Calculated properties

Compound, Space group, System, Method, Remark, Result
OH-terminated α-cristobalite SiO2(101) with 4.9 single Si-OH groups per nm², -, "band of the O-H stretch of weakly hydrogen-bonded OH bonded to Si (the higher in wavenumber of 2 such; one mode per cell) at the reacting site before the step O-Hf(C5H5)2Cl* + H2O → O-Hf(C5H5)2(OH)* + HCl (earlier: HfCp2Cl2 binds at O-H and loses Cl as HCl), 1.6 nm² cell", r2SCAN+rVV10, such values missed their lab check in r2SCAN+rVV10, harmonic frequency ω 3722 cm-1; harmonic wavenumber after deuteration (H → D) 2713 cm-1
bare Mo(110) surface, -, "band of the Mo-B stretch of B bonded to two Cl and three Mo (mixed with the B-Cl stretch of Cl bonded to B and two Mo; one mode per cell) at the reacting site after the step BCl3 → BCl2* + Cl*, 1.1 nm² cell", rev-vdW-DF2, such values missed their lab check in r2SCAN+rVV10; the product may have lower forms, harmonic frequency ω 314 cm-1
rock salt magnesium monoxide, -, "H at an interstitial site paired with a Sc-for-Mg substitution (H_i–Sc_Mg), charge 0, C3v symmetry, local vibrational mode: the highest of 2", PBEsol at r2SCAN's lattice, -, harmonic frequency ω 1902 cm-1
2H-tungsten(IV) sulfide, "P63/mmc, #194", "Ta-for-W substitution paired with a N-for-S substitution (Ta_W–N_S), 2H polytype, at the measured lattice, charge 0, Cs symmetry, local vibrational mode: the 4th highest of 4, mostly of atoms other than the defect's N, in a phonon gap", r2SCAN, "its lab check passed, but had no case like this", harmonic frequency ω 201 cm-1
2H-MoS2, P63/mmc, "Ta on Mo's site next to interstitial H, 2H polytype, at the measured lattice, charge 0, C2v symmetry, local vibrational mode: the 3rd highest of 4", RPBE, -, harmonic frequency ω 640 cm-1
Si(100)-(2×1) surface made up of H–Si–Si–NH2 dimers with all NH2 groups on one side of the row, -, "band of the symmetric N-H stretch of NH2 bonded to Hf and Si (one mode per cell) at the reacting site after the step N-H* + Hf(NEtMe)4 → N-Hf(NEtMe)3* + HNEtMe, 1.2 nm² cell", PBEsol, the product may have lower forms, harmonic frequency ω 3304 cm-1
hydroxylated α-Al2O3(0001) (15.3 bridging OH/nm²), -, "band of the O-H stretch of hydrogen-bonded OH bonded to two Al and Hf (one mode per cell) at the reacting site after the step O-H* + O-Hf(OH)3* → (O)2Hf(OH)2* + H2O (earlier: HfCl4 binds at O-H and loses Cl as HCl, then H2O replaces the grafted group's Cl with OH, releasing HCl (three times)), 1.4 nm² cell", PBEsol, such values missed their lab check in r2SCAN+rVV10; the product may have lower forms, harmonic frequency ω 3295 cm-1
diamond-cubic Ge, Fd-3m, "Bi on Ge's site next to Si on Ge's site, at the measured lattice, charge +1, C3v symmetry, local vibrational mode: the 2nd highest of 2, mainly a stretch of Bi-Si", PBEsol, -, "harmonic mode frequency ω (64-site supercell, Brillouin zone sampled at one point) 320 cm-1"
"iridium(111) carrying a quarter monolayer of oxygen in fcc hollows, (2×2)", -, "band of the C-C stretch of CH bonded to two C, Ir and Pt (mixed with the C-C stretch of CH bonded to two C and Pt; bend of CH bonded to two C, Ir and Pt; one mode per cell) at the reacting site after the step Pt(MeCp)Me3 → C9H15Pt* + H* (Pt(MeCp)Me3 dissociates at a C-H bond of the ring's methyl), 1.0 nm² cell", rev-vdW-DF2, such values missed their lab check in r2SCAN+rVV10; the product may have lower forms, harmonic frequency ω 1277 cm-1
β-phase Si3N4 (0001) surface with areal densities of 6.0 NH2/nm² and 6.0 NH/nm², -, "band of the Si-N stretch of NH2 bonded to Si (mixed with the motion of the slab's own bonds; 6 modes per cell) at the reacting site before the step N-H* + HfBr4 → N-HfBr3* + HBr, 1.5 nm² cell", rev-vdW-DF2, such values missed their lab check in r2SCAN+rVV10, intensity-weighted harmonic frequency ΣI_iω_i/ΣI_i 811 cm-1
"OH/H-terminated AlN(10-10) (one OH on each surface Al, one H on each surface N)", -, "band of the O-H stretch of weakly hydrogen-bonded OH bonded to Al and Mo (one mode per cell) at the reacting site after the step O-H* + MoO2Cl2 → O-MoO2Cl* + HCl, 0.9 nm² cell", r2SCAN+rVV10, the product may have lower forms, harmonic frequency ω 3695 cm-1; harmonic wavenumber after deuteration (H → D) 2689 cm-1
amorphous InGaZnO4 with 6.9 OH/nm², -, "band of the bend of OH bonded to Ga (mixed with the bend of OH bonded to two Zn; one mode per cell) at the reacting site after the step O-H* + O-ZnEt* → (O)2Zn* + C2H6 (earlier: ZnEt2 binds at O-H and loses Et as C2H6), 1.2 nm² cell", rev-vdW-DF2, "such values missed their lab check in r2SCAN+rVV10; one small patch, and a learned potential made the glass; the product may have lower forms", harmonic frequency ω 825 cm-1